Computed values

Crystal  Space group  Case  Functional  Remark  Result
monolayer of GeS isostructural with SnS  -  biaxially strained by -4%, initialized in a polar state and then relaxed  PBEsol with spin-orbit coupling  not checked against measurements  calculated band gap 0.51 eV
an O vacancy near the interface of amorphous SiO2 on amorphous InGaZnO4 (model 2)  -  5.4 Å into the amorphous SiO2 from interface 1, total charge 0, reaction: Si-Si + H2O → Si-OH + H-Si  HSE06 + transition-state theory with a kT/h prefactor  one path at one site in one model; may include a change elsewhere in the stack; not checked against measurements  log10 of the zero-point-corrected forward rate per second (at 125 °C) -16.3; log10 of the zero-point-corrected forward rate per second (at 400 °C) -4.2; log10 of the zero-point-corrected reverse rate per second (at 125 °C) -16.8; log10 of the zero-point-corrected reverse rate per second (at 400 °C) -4.4
gaseous Zr(NMe2)3  -  name: tris(dimethylamido)zirconium  B2GP-PLYP-D3(BJ)//ωB97X-D3(BJ)  not checked against measurements; more diffuse functions might bind the anion more  adiabatic electron affinity 0.21 eV; anion vertical detachment energy 0.19 eV
fourth transition state in the aqueous cleavage of the Y-O bond of Y(OH)2(H2O)-OY(OH)2(H2O) (a cluster model of Y2O3) by H3PO4  -  3 further explicit waters, etchant at 1 mol/L, a path on which the metal first binds the new group; at this point: H transfer  B3LYP-D4/C-PCM  -  Y-O distance (bond to the leaving group) 2.303 Å; magnitude of the imaginary frequency 419 cm-1
a free-standing (112) film of 8 cation layers cut from tetragonal (P42/nmc) HfO2  -  indexed on a 3.6 × 3.6 × 5.2 Å cell, 2×1 cell, bare  PBEsol on r²SCAN+rVV10 geometries  not checked against measurements  energy of the crystal that it was cut from relative to the bulk monoclinic (P21/c) phase 134.8 meV per cation
OH-terminated amorphous SiO$_2$ (4.1 OH nm⁻²)  -  band of the O-H stretch of OH bonded to Si (one mode per cell) at the reacting site before the step O-H* + SiMe3(OEt) → O-SiMe3* + EtOH, computational cell 1.5 nm² in area  r²SCAN+rVV10  such values missed their lab check in r2SCAN+rVV10; one small patch, and a learned potential made the glass  harmonic wavenumber 3831 cm-1; anharmonic wavenumber (Morse estimate) 3645 cm-1; harmonic wavenumber with D in place of H 2791 cm-1
alpha-Al$_2$O$_3$  R-3c, #167  chlorine-vacancy pair (ClO–VO), charge 0, spin 1/2, about C1 symmetry, nucleus: O with 4 Al at 1.82 to 2.01 Å, 2.62 Å from the atom with the most spin  PBEsol on HSE06 geometries  -  isotropic ¹⁷O hyperfine coupling a -67.6 MHz; axial ¹⁷O hyperfine coupling b (A∥ = a + 2b) -7.17 MHz; quadrupole coupling eQVzz/h of ¹⁷O 2.00 MHz; net spin on the atom (in its Voronoi cell) 0.057 electrons
gas-phase ligand-exchange reaction CrO$_2$Cl$_2$ + Si$_2$H$_6$ → CrH(O)$_2$Cl + SiH$_3$SiH$_2$Cl  -  -  PBE0-D3(BJ)//ωB97X-D3(BJ)  not checked against measurements  activation enthalpy at 298 K (from separated reactants, singlet path) 90.6 kJ/mol
the aqueous equilibrium [Si(C6H4O2)2(OH)2]²⁻ + C6H6O2 ⇌ [Si(C6H4O2)3]²⁻ + 2 H2O  -  ligand, in any protonation state: catecholate  PBE0-D3(BJ)/SMD//B3LYP-D4 with no outer waters  not checked against measurements, and ωB97M-V/SMD's mean absolute error on binding constants is 8.1 log units  log10 of the equilibrium constant at 25 °C 9.3
free-standing 2H-WS$_2$ monolayer with Ru at the W site  -  -  rev-vdW-DF2  not checked against measurements  formation energy when neutral (from hcp Ru and bcc W) 2.85 eV
In$_2$O$_3$ in the amorphous phase  -  O atom (bonded to 3 In; 2.04 Å from the defect) at interstitial H (charge +1; as a hydroxyl; nearest metals In at 2.5 Å, In at 2.6 Å, In at 2.9 Å, In at 3.1 Å and In at 3.3 Å)  DFT-r2SCAN  not checked against measurements; a learned potential made the glass; the structure isn't a minimum in HSE06; without the cell's charged background, about 0.2 eV higher per unit of positive charge; with the core hole its sign may differ  initial-state O 1s binding-energy shift (relative to its element's mean in the defect-free film) 0.30 eV; initial-state O 1s binding-energy shift (relative to the same atom without the defect) 0.27 eV
adatom-bearing Co(0001)  -  reaction Co* + Htfac(g) → Co(tfac)* + 0.5 H2(g) (tfac = trifluoroacetylacetonate) at the added Co atom (originally bonded to 3 Co), periodic surface cell, 1.31 nm² in area  RPBE//r²SCAN+rVV10  not checked against measurements  reaction energy of the ligand's uptake 0.87 eV
gaseous nPrNH2  -  name: propylamine  binary-encounter-Bethe (BEB) theory on Hartree-Fock orbitals with an ωB97M-V threshold  not checked against measurements  electron energy at the peak of the ionization cross section 77 eV
beta-Si$_3$N$_4$  P6$_3$/m, #176  vacancy on the silicon sublattice (VSi), charge 0, spin 1, about Cs symmetry, nucleus: N with 3 Si at 1.74 Å, 2.79 Å from the atom with the most spin, mean of 2 alike  PBEsol on HSE06 geometries  -  isotropic ¹⁴N hyperfine coupling a 1.23 MHz; axial ¹⁴N hyperfine coupling b (A∥ = a + 2b) 1.06 MHz; quadrupole coupling eQVzz/h of ¹⁴N -1.99 MHz; net spin on the atom (in its Voronoi cell) 0.039 electrons
Gd–Si co-doped polar o-phase HfO$_2$ (Pca2_1) with Gd on 12.5% and Si on 6.25% of cation sites, compensated by vacancies on 3.12% of O sites  -  cell and ions relaxed to zero stress, single Hf$_{26}$Gd$_4$Si$_2$O$_{62}$ SQS cell  r²SCAN+rVV10  not checked against measurements; the polar phase is strongly distorted  mean optical permittivity 4.48
AlN  -  vacancy on the aluminum sublattice (VAl), N↑ − N↓ equivalent to 3 μB at q = 0 and 2 μB at q = -1  HISS  -  mass-weighted displacement ΔQ between the charge states (0/-1) 1.24 amu^½ Å; largest displacement of an atom between the charge states (0/-1) 0.12 Å